Calculated properties

DFT-PBEsol run on zinc metasilicate (R32, #155), neutral vacant Zn site, 40 atoms per supercell finished: average outward movement of the atoms coordinating the defect site = 0.044 Å, max. displacement of host atoms = 0.347 Å
DFT-PBE run on Ga₃As₂Sb (P3m1, #156), neutral Sb on the As site (site 2 of 4), 36 atoms per supercell finished: average outward movement of the atoms coordinating the defect site = 0.129 Å, max. displacement of host atoms = 0.130 Å
DFT-PBEsol run on VTiO₄ (Cmmm, #65), neutral vacant Ti site, 24 atoms per supercell finished: average outward movement of the atoms coordinating the defect site = 0.173 Å, max. displacement of host atoms = 0.231 Å
rVV10 run on WMo3Te8 (Pmm2), neutral Te vacancy (site 3 of 4), 24-atom cell finished: average outward movement of the atoms coordinating the defect site = -0.087 Å, max. displacement of host atoms = 0.103 Å
DFT-PBEsol run on NbTiZrN₃ (Imm2, #44), neutral Zr on the Ti site, 30 atoms per supercell finished: average outward movement of the atoms coordinating the defect site = 0.061 Å, max. displacement of host atoms = 0.064 Å
PBE+D3(BJ) run on ordered Sn₀.₇₅Ge₀.₂₅Se₂ (C2/m, #12), neutral vacant Se site (site 1 of 4), 24 atoms per supercell finished: average outward movement of the atoms coordinating the defect site = 0.025 Å, max. displacement of host atoms = 0.565 Å
DFT (LDA) run on Sn₂Mo (P6₂22, #180), neutral vacant Mo site, 27 atoms per supercell finished: average outward movement of the atoms coordinating the defect site = -0.017 Å, max. displacement of host atoms = 0.073 Å
PBE+D3(BJ) run on SnTiSe₄ (P3̄m1, #164), neutral vacant Sn site, 24 atoms per supercell finished: average outward movement of the atoms coordinating the defect site = -0.235 Å, max. displacement of host atoms = 1.271 Å